{"formula": "(011)-oriented monoclinic Bi3AgO6 surface", "sg": "P21/c, no. 14", "xc": "r2SCAN", "remark": "may be polar", "surface energy [J/m^2]": 0.6}
{"formula": "Mg3Al4C4S", "sg": "R-3m", "xc": "Meep, on r2SCAN with the gap of HSE06", "metalens zone efficiency at 633 nm [%]": 67}